Calculated properties

* Nb2CSSe, neutral vacancy on the selenium sublattice (V_Se) in a sheet, 35-atom supercell, referenced to the pure elements: r²SCAN formation energy 1.6 eV
* MgAg5Ga6 [C2/m, no. 12], neutral magnesium on the silver site (Mg_Ag) (next to 6 Ag and 6 Ga), 36-atom supercell, referenced to the pure elements: HSE06 (remark: doubtful: it includes the strain energy of another functional's geometry) formation energy -0.3 eV
* Nb13Au3 [Amm2, no. 38], neutral vacancy on the gold sublattice (V_Au) (next to 3 Au and 11 Nb), 32-atom supercell, Nb-rich conditions: MS1 (remark: doubtful: it includes the strain energy of another functional's geometry) formation energy 2.3 eV
* hexagonal PdTe, neutral palladium interstitial (Pd_i), 32-atom supercell, Te-rich conditions: r²SCAN formation energy 1.4 eV
* Mn3GaVSe8 [R3m], neutral Se vacancy (next to 1 Ga and 3 Mn), 26-atom cell, from the pure elements: r²SCAN (remark: doubtful: the cell may not be fully relaxed) formation energy 1.9 eV
* ScIn3Al4N8 [C2], neutral Sc-on-In antisite (site 2 of 2), 32-atom cell, from the pure elements: LDA (remark: doubtful: it includes the strain energy of another functional's geometry) formation energy -3.2 eV
* ordered In0.6Al0.4As [C2/m, no. 12], neutral vacancy on the indium sublattice (V_In) (site 2 of 2), 30-atom supercell, referenced to the pure elements: HSE06 (remark: doubtful: it includes the strain energy of another functional's geometry) formation energy 1.6 eV
* La2Ni3AuAs4 [P-4m2, no. 115], neutral vacancy on the lanthanum sublattice (V_La), 30-atom supercell, referenced to the pure elements: PBEsol formation energy 4.3 eV
* ZrRuFeSn [F-43m, no. 216], neutral iron on the tin site (Fe_Sn), 32-atom supercell, referenced to the pure elements: SevenNet-0 (machine-learned potential) formation energy 0.9 eV
* Si6CGe5 [C222], neutral Si vacancy (next to 4 Ge), 24-atom cell, from the pure elements: MS-PBEl (remark: doubtful: it includes the strain energy of another functional's geometry) formation energy 2.4 eV
* ScInAlN3 [C2/c, no. 15], neutral vacancy on the nitrogen sublattice (V_N) (site 1 of 2), 36-atom supercell, referenced to the pure elements: r²SCAN formation energy 3.5 eV
* Hf2TiNbSi8 [C222], neutral Nb-on-Hf antisite, 36-atom cell, from the pure elements: PBEsol formation energy -0.2 eV
* HfPtS2Se2 [P-3m1], neutral Pt-on-S antisite, 24-atom cell, from the pure elements: HSE06 (remark: doubtful: it includes the strain energy of another functional's geometry) formation energy 1.9 eV
* SnSi5C6 [P-4m2], neutral H interstitial, 48-atom cell, from the pure elements: MS0 (remark: doubtful: it includes the strain energy of another functional's geometry) formation energy 2.2 eV
* ordered Ga0.125Al0.875As0.5Sb0.5 [R3m, no. 160], neutral vacancy on the antimony sublattice (V_Sb) (site 2 of 4), 48-atom supercell, referenced to the pure elements: PBEsol formation energy 2.6 eV
* WMo8 [I4/mmm, no. 139], neutral interstitial oxygen atom (O_i), 27-atom supercell, W-rich conditions: HSE06 (remark: doubtful: it includes the strain energy of another functional's geometry) formation energy 0.4 eV
* Zr5Zn2Sn [Fmmm], neutral Zr-on-Zn antisite, 32-atom cell, from the pure elements: HSE06 (remark: doubtful: it includes the strain energy of another functional's geometry) formation energy 0.4 eV
* PtSe [P42/m, no. 84], neutral vacancy on the platinum sublattice (V_Pt) (site 2 of 3), 32-atom supercell, Pt-rich conditions: SevenNet-l3i5 (machine-learned potential) formation energy 0.6 eV
* Sc4Cu2ZnAl [R-3m, no. 166], neutral vacancy on the zinc sublattice (V_Zn), 32-atom supercell, referenced to the pure elements: N12 (remark: doubtful: it includes the strain energy of another functional's geometry) formation energy 1.4 eV
* ScMnRuSi2 [I-4m2, no. 119], neutral manganese on the scandium site (Mn_Sc), 25-atom supercell, referenced to the pure elements: r²SCAN formation energy 2.5 eV
* Ba3Sr3As4P2 [P-62m, no. 189], neutral interstitial copper atom (Cu_i), 36-atom supercell, referenced to the pure elements: HSE06 (remark: doubtful: it includes the strain energy of another functional's geometry) formation energy 1.7 eV
* Pd6SnSb2 [P-62m, no. 189], neutral antimony on the palladium site (Sb_Pd) (12-fold site), 27-atom supercell, referenced to the pure elements: SevenNet-l3i5 (machine-learned potential) formation energy 1.9 eV
* Al4NP3 [Amm2, no. 38], neutral vacancy on the phosphorus sublattice (V_P) (site 1 of 2), 32-atom supercell, referenced to the pure elements: HSE06 (remark: doubtful: it includes the strain energy of another functional's geometry) formation energy 3.2 eV
* ordered Cd0.4Hg0.2Zn0.4S [Cm, no. 8], neutral vacancy on the zinc sublattice (V_Zn) (site 1 of 2), 30-atom supercell, referenced to the pure elements: PBEsol formation energy 3.9 eV
* Mo4Cr [I4/m], neutral Mo-on-Cr antisite, 25-atom cell, Mo-rich: PET-OMat-S (machine-learned potential) formation energy 0.1 eV
* InGa4N5 [Imm2], neutral Ga vacancy (site 2 of 2), 30-atom cell, from the pure elements: PBEsol formation energy 7.6 eV
* Sr2Bi2O2Te3 [C2/m, no. 12], neutral vacancy on the tellurium sublattice (V_Te) (4-fold site), 27-atom supercell, referenced to the pure elements: BEEF-vdW (remark: doubtful: it includes the strain energy of another functional's geometry) formation energy 1.6 eV
* PdTa2Te6 [C2/m, no. 12], neutral vacancy on the tellurium sublattice (V_Te) (site 1 of 3), 27-atom supercell, referenced to the pure elements: r²SCAN+rVV10 formation energy 2.7 eV
* HfSn3S7Se [Cm, no. 8], neutral vacancy on the tin sublattice (V_Sn) (next to 4 S and 2 Se), 24-atom supercell, referenced to the pure elements: r²SCAN+D3(BJ) formation energy 3.7 eV
* TiAlTa2C4 [P2/m], neutral Ti-on-Al antisite, 32-atom cell, from the pure elements: r²SCAN+rVV10 (remark: doubtful) formation energy -2.8 eV
* Zr3S2Se3Te, neutral selenium on the zirconium site (Se_Zr) (next to 1 S, 4 Se and 1 Te) in a sheet, 27-atom supercell, referenced to the pure elements: r²SCAN+SOC (remark: doubtful: it includes the strain energy of another functional's geometry) formation energy 5.6 eV
* Hf2PdNi9 [P4/mmm, no. 123], neutral vacancy on the nickel sublattice (V_Ni) (site 4 of 4), 48-atom supercell, referenced to the pure elements: SevenNet-l3i5 (machine-learned potential) formation energy 1.2 eV